Computed values

According to rev-vdW-DF2, a sheet of La2GeBr2 [R-3m] (2 layers) has an ionisation energy of 4.88 eV.
According to PBE, the (010) surface of Pb6S5Se [C2/m] (slab thickness = 12.6 Å) has an ionisation energy of 4.31 eV.
At the HSE06@PBE level, a 2D slab of MoSSe [Cm] (3-layer) (remark: doubtful) shows an ionisation energy of 5.28 eV.
At the revTPSS level, the (100) surface of MgTa2O6 [P42/mnm] (9.5 Å film) shows an ionisation energy of 8.07 eV.